Simulation summary

| Compound | Space group | System | Method | Remark | Substitutional energy [eV] |
|---|---|---|---|---|---|
| rhombohedral BaTiO₃ | - | substitutional N impurity at the O site, 1 in 21 | SevenNet-l3i5+D3(BJ) (machine-learned potential) | - | 4.9 |
| TiHfCN | I4̄m2 | substitutional Mo impurity at the Ti site, 1 in 8 | DFT-r2SCAN | - | 2.5 |
| ScNb3Re2 | Cm | Zr substituting for Sc, 1 in 6 | rev-vdW-DF2 | doubtful: it includes the strain energy of another functional's geometry | -0.2 |
| willemite-II Si₃N₄ | - | substitutional Ge impurity at the Si site, 1 in 12 | rSCAN | doubtful: it includes the strain energy of another functional's geometry | 2.6 |
| TaNbN | P3m1 | substitutional C impurity at the N site, 1 in 9 | SCAN | doubtful: it includes the strain energy of another functional's geometry | 0.6 |
| ZrSSe | Imma | P substituting for Se, 1 in 8 | MACE-MPA-0 (machine-learned potential) | - | 1.7 |
| Ga2AsBi | R3m | Sn substituting for As, 1 in 13 | PBE+D3(BJ) | doubtful: it includes the strain energy of another functional's geometry | 0.3 |
| MnAl2O4 spinel | Fd-3m | Fe substituting for Mn, 1 in 8 | DFT-r2SCAN | - | 1.8 |
| Hf₂Si₃C₅ | P3m1 | substitutional Y impurity at the Hf site (site 1 of 2), 1 in 8 | DFT-PBEsol | - | 2.3 |
| CaAu₂Cd | Fm3̄m | substitutional Zn impurity at the Au site, 1 in 16 | DFT (LDA) | doubtful: it includes the strain energy of another functional's geometry | 0.9 |
| AlB₂N₃ | Imm2 | substitutional C impurity at the N site (4-fold site), 1 in 15 | DFT-PBE | - | 3.8 |
| natrite (Na₂CO₃) | - | substitutional Al impurity at the C site, 1 in 8 | r2SCAN+rVV10 | doubtful: it includes the strain energy of another functional's geometry | 1.4 |
| Fe3Al | Fm-3m | Sn substituting for Al, 1 in 8 | PET-OMat-S (machine-learned potential) | - | 1.1 |
| NbMoSSe₃ | P3m1 | substitutional As impurity at the S site, 1 in 4 | r2SCAN+D3(BJ) | - | 2.2 |
| GeSi3 | P3m1 | Ga substituting for Ge (next to 1 Ge and 3 Si), 1 in 9 | DFT (LDA) | doubtful: it includes the strain energy of another functional's geometry | 0.3 |
| SrAgAs | P6₃/mmc | substitutional Mg impurity at the Ag site, 1 in 8 | DFT-r2SCAN | - | 0.5 |